First-principles data

We ran LAK on r2SCAN geometries on a Zn atom (bonded to 4 O at 1.91 to 1.98 Å) in amorphous In-Zn-O with In:Zn = 2:1 (defect-free, quenched sample 4) (remark: such values missed their lab check; a learned potential made the glass) and found that its C_Q (e²qQ/h) of ⁶⁷Zn is -12.4 MHz.
We ran r2SCAN+rVV10//rev-vdW-DF2 on the reaction Rh(hfac)(CO)2* → Rh(hfac)(CO)* + CO* on Rh(111) precovered with 0.6 hfac per nm² (1.57 nm² cell, hfac: hexafluoroacetylacetonate) (remark: the same calculation in rev-vdW-DF2 missed its lab check on clean surfaces' barriers; the slab's lower magnetic state isn't used) and found that its transition-state energy relative to the adsorbed reactant is 0.54 eV, its apparent activation energy relative to the gas-phase reactant is -3.59 eV and its ΔE_TS relative to the clean surface (gas-phase reference for both) is 0.22 eV.
When an In atom (bonded to 5 O; 3.40 Å from the defect) at interstitial H (charge -1; as a hydroxyl; nearest metals Ga at 2.5 Å, Ga at 2.6 Å, In at 2.9 Å, In at 3.1 Å and Ga at 3.3 Å) in amorphous In-Ga-O with In:Ga = 1:2 is calculated with r2SCAN meta-GGA (remark: not checked against measurements; a learned potential made the glass; it may ionize in a larger cell; metals trap two of the electrons, and in HSE06 such forms are almost never as stable as charge +1; without the cell's charged background, about 0.2 eV higher per unit of positive charge; with the core hole its sign may differ), the initial-state ΔBE(In 1s) vs. the In mean in the defect-free film is 0.07 eV and the initial-state In 1s core-level binding energy shift relative to the same atom in the defect-free structure is 0.12 eV.
When Sn on Hf's site next to Sn on Hf's site in monoclinic HfO2 (P21/c) (charge +1, spin 1/2, about C1 symmetry, nucleus: Sn with 7 O at 2.03 to 2.36 Å, part of the defect, 2.17 Å from the atom with the most spin) is calculated with HSE06 hybrid DFT, the Voronoi spin population of the atom is -0.006 electrons, the net s-electron spin within the atom's projector augmented-wave sphere is -0.003 electrons, the p-orbital spin population in the atom's PAW sphere is -0.006 electrons, the d-projected spin magnetization within the atom's PAW sphere is -0.002 electrons and the N_f↑ − N_f↓ in the atom's PAW sphere is 0.001 electrons.
We ran ωB97M-V//ωB97X-D3(BJ) on the gas-phase ligand exchange AlH(CH3)2 + Si(CH3)3(N(CH3)2) → Al(N(CH3)2)(CH3)2 + SiH(CH3)3 (remark: not checked against measurements) and found that its reaction enthalpy ΔH_r (298 K) is -38.0 kJ/mol, its ΔG_r at 1 bar and 100 °C is -31.9 kJ/mol, its ΔG_r at 1 bar and 200 °C is -30.5 kJ/mol, its ΔG_r at 1 bar and 300 °C is -29.2 kJ/mol and its ΔG_r at 1 bar and 400 °C is -27.8 kJ/mol.
When a Zn atom (neighbours O at 1.89 and 1.89 Å; H at 1.60 Å; nearest metal Zn at 2.81 Å; 1.6 Å from the defect) at an O vacancy holding two H (charge 0; as two H on metals; the missing O was bonded to 2 In and 2 Zn; nearest metals Zn at 1.9 Å, In at 2.2 Å, In at 2.5 Å, Zn at 2.7 Å and Zn at 3.6 Å) in amorphous In-Zn-O with In:Zn = 1:5 is calculated with r2SCAN meta-GGA (remark: such values missed their lab check; a learned potential made the glass), the C_Q (e²qQ/h) of ⁶⁷Zn is 54.2 MHz and the asymmetry parameter η of the electric field gradient tensor is 0.29.
When an O atom (bonded to 1 In and 2 Ga; 2.72 Å from the defect) at an O vacancy holding one H (charge -1; as H on metal; the missing O was bonded to 3 In and 1 Ga; nearest metals Ga at 2.0 Å, In at 2.3 Å, In at 2.3 Å, In at 2.4 Å and Ga at 2.8 Å) in amorphous In-Ga-Zn oxide (In:Ga:Zn = 2:3:1) is calculated with HSE06 on r2SCAN geometries (remark: such values missed their lab check; a learned potential made the glass; it may ionize in a larger cell; metals trap two of the electrons, and in HSE06 such forms are almost never as stable as charge +1; includes a lasting rearrangement of the glass), the C_Q(¹⁷O) is 5.87 MHz.
We ran r2SCAN on HSE06 geometries on Al on Si's site next to a vacancy of C in 3C-SiC (F-43m) (3C polytype, charge 0, spin 1/2, about Cs symmetry, nucleus: Si with 4 C at 1.88 to 1.90 Å, 3.04 Å from the atom with the most spin) (remark: the isotropic part lacks core polarization) and found that its ²⁹Si a_iso is -17.6 MHz and its ²⁹Si anisotropic hyperfine parameter b (with A∥ = a + 2b) is -1.74 MHz.
We ran HSE06 (relaxed in HSE06) + transition-state theory with r2SCAN prefactors on O-vacancy defect in an a-In-Zn-O film composition of In:Zn = 1:2 (atomic) (mean over sites) (remark: a learned potential made the glass; not checked against measurements) and found that its log10 of the vacancy hop rate (s⁻¹), lowest-barrier hop, charge state +2, 100 °C is 6.0, its log10 of the vacancy hop rate (s⁻¹), lowest-barrier hop, charge state +2, 250 °C is 8.1 and its log10 of the vacancy hop rate (s⁻¹), lowest-barrier hop, charge state +2, 400 °C is 9.2.
When the reaction Ni(CH2CHCH2)(Cp)* → Ni(Cp)* + CH2CHCH2* on Ni-terminated δ-Ni2Si(100) (axes b < a < c) precovered with 22.9 Ni per nm² (1.05 nm² cell) is calculated with optB88-vdW//rev-vdW-DF2 (remark: the same calculation in rev-vdW-DF2 missed its lab check on clean surfaces' barriers; the barrier may be too high, as the path starts above the reactants' lowest state; the program warned about an electronic state; no saddle was found on the path), the apparent activation energy along the proposed path, relative to the reactant in the gas phase is -3.60 eV.
We ran harmonic transition-state theory on rev-vdW-DF2 on the reaction Ni(dmap)2* → Ni(CH3N(CH3)CH2C(CH3)O)(dmap)* + H* on Al/Ni-terminated NiAl(110) precovered with 7.3 CH3 per nm² (1.64 nm² cell, dmap: 1-dimethylamino-2-propoxide) (remark: this method missed its lab check on clean surfaces' barriers; may be too fast, as any rise to the separated fragments isn't counted) and found that its log10 of the forward rate coefficient in s⁻¹ at 200 °C is 0.2, its log10 of the forward rate coefficient in s⁻¹ at 300 °C is 2.4, its log10 of the forward rate coefficient in s⁻¹ at 400 °C is 4.1 and its log10 of the unblocked reaction probability per gas-surface encounter at 300 °C (no blocking by the layer) is -9.2.
We ran rev-vdW-DF2 on BH3 adsorbed on Ru(0001) precovered with 1.3 hfac per nm² (1.59 nm² cell, hfac: hexafluoroacetylacetonate) (remark: this method missed its lab check on clean surfaces; the clean surface's cell may differ in width) and found that its change in adsorbate binding energy from the clean surface (positive = weakened, negative = strengthened) is -0.06 eV.
We ran TASK on r2SCAN+rVV10 geometries on a shorted metal-ferroelectric-metal structure of Pca2_1 ZrO2(001) with Ti-terminated TiN(111) as top and bottom electrodes (8 cation planes thick, rock-salt TiN strained to fit the film, abrupt single-domain model, polarization counted from cubic fluorite, with 1 O added for each outermost cation at its top interface, at the bottom electrode) (remark: the same calculation in r2SCAN+rVV10 missed its lab check; includes any change in the interface's bonding) and found that its ΔΦ_B for electrons (P away from electrode − P toward electrode) is 0.52 eV.
We ran PBEsol on HSE06 geometries on Pd_{Ga} in beta-Ga2O3 (C2/m) (charge 0, spin 1/2, on the Ga site with 6 O at a mean 2.00 Å, about C1 symmetry, nucleus: Pd with 6 O at 2.00 to 2.23 Å, part of the defect and with the most spin) and found that its Voronoi spin population of the atom is 0.563 electrons.
We ran r2SCAN meta-GGA on an As dangling bond (backed by two Ga and one In) with added OH near the interface of Al2O3 on In0.5Ga0.5As(110) (0.6 Å into the In0.5Ga0.5As from interface 1, the upper (110) face of In0.5Ga0.5As against Al2O3) (remark: one site in one model; one charge is only metastable; a lower structure may be missing; the passivant doesn't stay bonded at the defect; the defect moves or rebonds away from this site; its depth differs with its charge; the same calculation in HSE06 missed its lab check) and found that its Fermi level position above the In0.5Ga0.5As VBM where the stable charge state changes between -1 and -2 is -0.07 eV.
We ran r2SCAN + T-matrix and Boltzmann transport on B on In's site in wurtzite InN (P63mc) (charge +1, 1 unpaired electron, B relaxed off the site, no free-carrier scattering, 1e20 defects/cm³) (remark: this method missed its lab check on dopants that give free carriers; leaves out scattering by the defect's spin or reorientation) and found that its mean rate of pure mass-difference scattering of phonons by defects at 0.5 THz is 0.016 ns⁻¹, its mean rate of pure mass-difference scattering of phonons by defects at 1 THz is 0.24 ns⁻¹, its mean rate of pure mass-difference scattering of phonons by defects at 1.5 THz is 1.1 ns⁻¹, its mean rate of pure mass-difference scattering of phonons by defects at 2 THz is 3.0 ns⁻¹, its mean rate of pure mass-difference scattering of phonons by defects at 3 THz is 22 ns⁻¹ and its mean rate of pure mass-difference scattering of phonons by defects at 4 THz is 52 ns⁻¹.
When an O vacancy near the interface of SiO2 on Si3N4 (model 2) (4.2 Å into the amorphous SiO2 from interface 1, at a site bonded to 2 Si) is calculated with HSE06 hybrid DFT (remark: one site in one model; one charge is only metastable; this method missed its lab check), the +2/0 trap level above the valence band edge of amorphous Si3N4 is -0.52 eV, the (+2/0) charge transition level below the CBM of amorphous Si3N4 is 4.96 eV, the +2/0 trap level above the valence band edge of amorphous SiO2 is 2.18 eV, the (+2/0) charge transition level below the CBM of amorphous SiO2 is 5.29 eV, the +1/0 trap level above the valence band edge of amorphous Si3N4 is -2.25 eV and the (+1/0) charge transition level below the CBM of amorphous Si3N4 is 6.70 eV.
We ran ωB97M-V/SMD//B3LYP-D4 on HF2⁻-mediated Ge–Si bond breaking with NH4⁺ participation in the SiGe model compound Ge(OH)3-SiH3 in water (3 further explicit waters, etchant at 1 mol/L, its parts already together, associative path) (remark: this method missed its lab check) and found that its G(reactant complex) − G(separated reactants) at 25 °C is 10.9 kJ/mol, its ΔG_TS1 relative to the sum of the isolated reactants (Ge–F bond making, T = 25 °C) is 39.9 kJ/mol, its free energy of the adduct intermediate relative to the isolated reactants at 25 °C is 32.6 kJ/mol, its Gibbs free energy of TS2 (Ge–Si bond cleavage with 2 H transfers) relative to the separated reactants at 25 °C is 162.2 kJ/mol and its ΔG_PC relative to isolated reactants (T = 25 °C) is 6.8 kJ/mol.
We ran r2SCAN meta-GGA on Rh on Ru's site in RuSi (Pm-3m) (rich limits set by the pure elements or spontaneous vacancies, ignoring other compounds) (remark: not checked against measurements) and found that its solution energy of Rh under Ru-rich conditions, relative to bulk Rh is -0.73 eV and its solution energy of Rh under Si-rich conditions, relative to bulk Rh is -1.00 eV.
We ran PBEsol ΔSCF on r2SCAN+rVV10 geometries on an O atom (in a molecule with no bond to the surface; bonded to C and Hf; one of 4 alike) of intact adsorbed Hf(OtBu)4 on hydroxylated α-Al2O3 (0001) facet with bridge-bonded OH at a surface concentration of 15.3/nm² (coverage 0.73 per nm²) (remark: its lab check passed, but had no case like this) and found that its O 1s BE (vs. E_vac of the adsorbate-free surface, one-point calibration to experiment) is 535.73 eV and its O 1s binding energy shift relative to the substrate peak is 1.39 eV.
When w-AlN:Fe with Fe at 8.33% of cation sites (stress-free, one quasi-random Al44Fe4N48 cell) is calculated with DFT-LDA (remark: the gap is narrow, which makes responses unsure), the open-circuit longitudinal sound velocity along the c axis is 10.48 km s⁻¹.
We ran r2SCAN+rVV10 on a single Nb adatom at a B step (with a triangular microfacet) of Ir(111) (remark: this method missed its lab check on barriers) and found that its migration barrier along the step bottom, by hopping is 0.783 eV, its step-edge (Ehrlich–Schwoebel) barrier for interlayer hopping, descent saddle minus terrace saddle is 0.525 eV and its ΔE_ES for the exchange mechanism, E_TS(descent) − E_TS(terrace) is 0.114 eV.
We ran optB88-vdW//rev-vdW-DF2 on the AlH(CH3)2F + RuF4 → Al(CH3)2F + RuHF4 reaction with all species adsorbed on Al/Ru-terminated RuAl(110) (remark: this method puts whole depositions too far uphill) and found that its reaction energy with each species adsorbed separately is 0.21 eV.
We ran r2SCAN with half a core hole on an O atom (neighbours Ga at 1.81 Å (which has 4 O), Ga at 1.82 Å (4 O)) in amorphous In-Ga-O with In:Ga = 1:5 (defect-free, quenched sample 8, 1 eV broadening, energy scale calibrated to ZnO's measured peak) (remark: such values missed their lab check; a learned potential made the glass) and found that its oxygen K-edge photoabsorption onset (defined by σ reaching 0.25 Mb) is 532.02 eV, its centre of gravity of the oxygen K-edge X-ray absorption spectrum over 528–548 eV is 539.28 eV, its 1st peak energy in O K-XANES (of 4 peaks) is 534.2 eV, its position of the 2nd of 4 oxygen K-edge absorption peaks is 536.3 eV, its O K-edge absorption peak energy (3rd of 4 peaks) is 541.0 eV and its location of the 4th of 4 maxima in the O K-edge absorption cross-section is 544.2 eV.